Calculated properties

Compound	Space group	Case	Method	Remark	Result
amorphous phase of In-Ga-Zn-O with 3:2:1 cation stoichiometry	-	Ga atom (bonded to 4 O; 3.90 Å from the defect) at interstitial H (charge -1; as H on metal; nearest metals In at 1.8 Å, Ga at 1.9 Å, Ga at 2.3 Å, In at 2.6 Å and Ga at 3.7 Å)	LAK on r²SCAN geometries	such values missed their lab check; a learned potential made the glass; usually not the lowest form at this charge; includes a lasting rearrangement of the glass	quadrupole coupling C_Q of ⁷¹Ga 15.6 MHz
Sc- and Mo-codoped o-Hf₀.₅Zr₀.₅O₂ (Pca2₁), Sc at 12.5% and Mo at 6.25% of the cation sublattice	-	zero pressure, one Hf₁₃Zr₁₃Sc₄Mo₂O₆₄ SQS	r²SCAN+rVV10	not checked against measurements	calculated band gap (counting any defect levels) 2.06 eV
SiH3Cl adsorbed on Si-terminated NbSi2(10-12) precovered with 13.7 Si per nm²	-	1.53 nm² cell	rev-vdW-DF2	the layer has a lower arrangement that the search missed	Si-H bond length within the adsorbate 1.49 Å; Si-Cl bond length within the adsorbate 2.08 Å
Gd in place of Hf at the 180° domain wall on (110) in polar orthorhombic (Pca21) HfO2	-	with the tetragonal pattern reversed and the polar layers in register, charge -1, defect at (0, 0, 0) of the non-polar parent's cell, one defect per 73 Å² of wall	r²SCAN+rVV10	-	shortest bond of Gd (at its best place at the wall) 2.19 Å; Bader charge of Gd (at its best place at the wall) 2.20 e; shortest bond of Gd (in its preferred domain) 2.17 Å; Bader charge of Gd (in its preferred domain) 2.20 e
SiC	F4̄3m	substitutional In on the Si site at the C core of the Lomer edge dislocation, Burgers vector 1/2⟨110⟩, line along ⟨110⟩, glide plane (001), core structure: 5/7 ring, one defect per 12.3 Å of line	HSE06 on r²SCAN geometries	the same calculation in r2SCAN missed its lab check in Si; the crystal between the cell's cores is strongly sheared	binding energy to the dislocation (positive if they attract, Fermi level 0.34 eV above the valence band) 2.46 eV; binding energy to the dislocation (positive if they attract, Fermi level 2.18 eV above the valence band) 2.59 eV
Si(001)-2×1 with adsorbed H on all spectator sites	-	band of the Si-Ge stretch of GeH3 bonded to Si (mixed with the motion of the slab's own bonds; one mode per cell) at the reacting site after the step Ge2H6(g) → GeH3* + GeH3* (at the two atoms of one dimer (bare Si and bare Ge)), A_cell = 2.4 nm²	rev-vdW-DF2	not checked against measurements; the product may have lower forms; less sure, as it couples to atoms that were held	infrared intensity (per cell, field normal to the surface) 0.0 km/mol
HfSiO₄	I4₁/amd	fluorine-lanthanum pair (F_O–La_Hf), charge -1, spin 1/2, about Cs symmetry, nucleus: La with 7 O at 2.31 to 2.46 Å and 1 F at 2.42 Å, part of the defect, 4.18 Å from the atom with the most spin	HSE	this charge is never the stable one; the isotropic part lacks core polarization	isotropic ¹³⁹La hyperfine coupling a 0.20 MHz; axial ¹³⁹La hyperfine coupling b (A∥ = a + 2b) 0.05 MHz
amorphous phase of In-Ga-Zn-O with 4:1:1 cation stoichiometry	-	O atom (bonded to 2 In and 1 Ga; 2.48 Å from the defect) at an O vacancy (charge +2; the missing O was bonded to 2 In and 1 Ga; nearest metals Ga at 2.2 Å, In at 2.3 Å, In at 2.4 Å, Zn at 3.0 Å and In at 3.0 Å)	r²SCAN	not checked against measurements; a learned potential made the glass; includes a lasting rearrangement of the glass; without the cell's charged background, about 0.2 eV higher per unit of positive charge; with the core hole its sign may differ	initial-state O 1s binding-energy shift (relative to its element's mean in the defect-free film) 0.01 eV; initial-state O 1s binding-energy shift (relative to the same atom without the defect) 0.25 eV
amorphous InGaZnO4 (cooled at 3 K/ps)	-	O atom (neighbours Ga at 1.74 Å (which has 3 O), Zn at 1.95 Å (4 O), Zn at 2.00 Å (4 O); 3.03 Å from the defect) at an O vacancy (charge +2; the missing O was bonded to 1 In, 1 Ga and 1 Zn; nearest metals Zn at 2.2 Å, Ga at 2.5 Å, In at 2.7 Å, Ga at 3.2 Å and In at 3.4 Å), 1 eV broadening, energy scale calibrated to ZnO's measured peak	LAK with a full core hole on r²SCAN geometries	such values missed their lab check; a learned potential made the glass	onset of the O K-edge absorption (where the cross-section reaches 0.25 Mb) 530.90 eV; centroid of the O K-edge absorption (over 528 to 548 eV) 538.62 eV; peak energy of the O K-edge absorption (1st of 4 peaks) 532.6 eV; peak energy of the O K-edge absorption (2nd of 4 peaks) 534.8 eV; peak energy of the O K-edge absorption (3rd of 4 peaks) 536.8 eV; peak energy of the O K-edge absorption (4th of 4 peaks) 543.2 eV
Ge(001)-(2×1), bare except at the reaction site	-	reaction CH3* + H* → CH4(g) (recombinative desorption) at facing atoms of two dimer rows (Ge-CH3 and Ge-H), lateral cell area of 2.56 nm²	rev-vdW-DF2//r²SCAN+rVV10	r2SCAN+rVV10 missed its lab check on barriers	activation barrier 1.72 eV; reverse barrier (from the adsorbed products) 1.66 eV
AlN	-	carbon-vacancy pair (C_N–V_Al), overall spin moment 0 μB when the defect charge is +2, 1 μB when it is +1	HSE06 + one-dimensional multiphonon theory	it has rearranged away from the named sites; the same atoms are lower as another defect; one charge is never the lowest (negative U); an unsure charge correction; other routes probably dominate; such values missed their lab check badly, and real capture can be far faster	direct multiphonon capture cross-section at 300 K (electron capture at charge +2) 1.1e-20 cm²; direct multiphonon capture cross-section at 150 K (electron capture at charge +2) 1.5e-20 cm²; direct multiphonon capture cross-section at 450 K (electron capture at charge +2) 1.6e-20 cm²; direct multiphonon capture coefficient at 300 K (electron capture at charge +2) 2.3e-13 cm³/s; activation energy of the capture cross-section near 300 K (electron capture at charge +2) 0.01 eV
uncovered (110) face of molybdenum	-	band of the bend of SiH bonded to four Mo (the higher in wavenumber of 2 such; one mode per cell) at the reacting site after the step SiH2Cl* → SiH2* + Cl* (earlier: SiH2Cl2 dissociates at its bond to Cl), A_cell = 1.1 nm²	GGA-PBEsol	not checked against measurements; the product may have lower forms	infrared intensity (per cell, field normal to the surface) 3.3 km/mol
clean Pt(111) single-crystal surface	-	ordered monolayer of the carboxylic acid C11H5F17O2 (R-COOH → RCOO* + ½ H2, R = 1H,1H,2H,2H-perfluorodecyl), 3 × 10¹⁴ molecules/cm², 1 per cell	rev-vdW-DF2	this kind of calculation missed its lab check; such tilts were far too large	tilt of the tails from the surface normal 47 degrees
amorphous In-Ga-Zn oxide (In:Ga:Zn = 10:1:1)	-	In atom (bonded to 6 O; 3.72 Å from the defect) at an O vacancy (charge +2; the missing O was bonded to 4 In; nearest metals In at 2.3 Å, In at 2.5 Å, In at 2.5 Å, In at 3.1 Å and In at 3.6 Å)	LAK on r²SCAN geometries	such values missed their lab check, which had only other elements; a learned potential made the glass; the sign means little, as η is near 1	quadrupole coupling C_Q of ¹¹⁵In 288 MHz
gaseous GaCl2(OSiMe3)	-	name: dichloro(trimethylsiloxo)gallium	binary-encounter-Bethe (BEB) theory on G0W0 levels//ωB97X-D3(BJ)	not checked against measurements	total electron-impact ionization cross section at 12 eV 0.253 Å²; total electron-impact ionization cross section at 15 eV 2.57 Å²; total electron-impact ionization cross section at 20 eV 8.16 Å²; total electron-impact ionization cross section at 30 eV 15.7 Å²; total electron-impact ionization cross section at 50 eV 21.9 Å²; total electron-impact ionization cross section at 70 eV 23.1 Å²
SiO₂ (amorphous, surface OH: 4.1 nm⁻²)	-	band of the Si-O stretch of O bonded to C and Si (mixed with the symmetric Si-O stretch of O bonded to two Si; O-C stretch of CH3 bonded to O; 2 modes per cell) at the reacting site after the step O-H* + Si(nPr)(OMe)3 → O-Si(OMe)3* + C3H8, A_cell = 1.5 nm²	r²SCAN+rVV10	such values missed their lab check in r2SCAN+rVV10; one small patch, and a learned potential made the glass; the product may have lower forms	harmonic wavenumber of the band's lowest mode 811 cm-1; harmonic wavenumber of the band's highest mode 820 cm-1
gaseous CoCp(thf)	-	name: (cyclopentadienyl)(tetrahydrofuran)cobalt	ωB97M-V without VV10//ωB97X-D3(BJ)	-	dipole moment 6.68 D
monoclinic HfO2	P21/c	Si on Hf's site next to W on Hf's site, net spin 1 μB at charge -1 and 2 μB at charge -2, in a metastable form at charge -1	r²SCAN + one-dimensional multiphonon theory with HSE06 coupling	may be a broken-symmetry spin state; the carrier changes its orbital on the way; other routes probably dominate; such values missed their lab check badly, and real capture can be far faster	direct multiphonon capture cross-section at 300 K (electron capture at charge -1) 1.2e-20 cm²
cubic Y2O3	Ia-3	Fe on Y's site, charge +1, spin 2, on the Y site with 6 O at a mean 2.28 Å, about Ci symmetry, nucleus: O with 1 Fe at 2.24 Å and 3 Y at 2.24 to 2.29 Å, 2.24 Å from the atom with the most spin, mean of 2 alike	HSE	-	net p spin on the atom (in its PAW sphere) 0.095 electrons
Aurivillius-phase SrBi₂Ta₂O₉	Cmc2₁	substitutional phosphorus on the oxygen site, Wyckoff 8b site, 1-fold coordinated by Ta, mean neighbour distance 1.89 Å	r²SCAN with HSE06 band edges	an unsure finite-size correction; the host's gap is unsure; this method missed its lab check	transition level above valence band (+7/-1) 3.17 eV; transition level below conduction band (+7/-1) 0.60 eV
β-Si₃N₄(0001) (6.0 NH₂/nm², 6.0 NH/nm²)	-	Si atom (in C2H7NSi; bonded to H and N, and to N of the surface) of the adsorbed product of the step N-SiH(NMe2)2* + H → N-SiH(NMe2)* + HNMe2 (earlier: SiH(NMe2)3 binds at N-H and loses NMe2 as HNMe2), areal coverage of 0.67 per square nanometer	HSE06 ΔSCF on r²SCAN+rVV10 geometries	not checked against measurements; the product may have lower forms	core-level Si 2p3/2 binding-energy shift (relative to Si bonded to H and 3 N in gaseous SiH(NMe2)3) -1.43 eV
non-crystalline Ga-Zn oxide of metal composition Ga:Zn = 5:1	-	Ga atom (bonded to 5 O; 3.49 Å from the defect) at interstitial H (charge -1; as H on metal; nearest metals Zn at 1.7 Å, Ga at 1.7 Å, Zn at 2.8 Å, Ga at 3.1 Å and Ga at 3.1 Å)	LAK on r²SCAN geometries	such values missed their lab check; a learned potential made the glass; usually not the lowest form at this charge	quadrupole coupling C_Q of ⁷¹Ga -14.6 MHz
clean (111) surface of bixbyite In₂O₃	-	reaction InCl3* + PMe3(g) → InCl3(PMe3)* at a top In atom (originally bonded to 5 O), A = 1.78 nm² per surface cell	HSE06-D3(BJ)//r²SCAN+rVV10	not checked against measurements; a state may be metastable; the last uptake includes an O atom's return to its site	reaction energy of the ligand's uptake -1.35 eV
hydroxyl-covered monoclinic ZrO₂(1̄11) with a bridging OH density of 4.5 × 10¹⁴ cm⁻²	-	surface Zr atom (bonded to 6 O, and to I of the adsorbate; 1.5 Å below the adsorbate-free surface's top heavy atom; one of 2 alike) beside intact adsorbed HfI4, areal coverage of 0.75 per square nanometer	PBEsol ΔSCF on r²SCAN+rVV10 geometries	its lab check passed, but had no case like this; its calibration, in a metal, may not carry over; a bond of the surface opens; less sure for a transition metal in a compound	core-level Zr 3d5/2 binding energy (from the vacuum level of the adsorbate-free surface, calibrated to one measured line) 185.85 eV